We ran ωB97X-D3(BJ) on the product complex of the gas-phase ligand exchange Ir(acac)(cod) + Si2H6 → IrH(cod) + CH3C(O)CHC(CH3)OSiH2SiH3 (singlet; acac: acetylacetonate, cod: 1,5-cyclooctadiene) and found that its C-Si Mayer bond order (extra bond between the reactants) is 0.14 and its sum of Hirshfeld charges on the atoms of the first reactant is 0.14 e.

When the reactant complex of the gas-phase reaction Ru(tmm)(CO)2 + HOSiH2OSiH2OH → RuH(OSiH2OSiH2OH)(tmm)(CO)2 (singlet; second reactant: a molecular model of a pair of neighbouring silanols; surface modeled: silica; tmm: trimethylenemethane) is calculated with ωB97X-D3(BJ), the C-Si Mayer bond order (extra bond between the reactants) is 0.15 and the sum of Hirshfeld charges on the atoms of the first reactant is 0.14 e.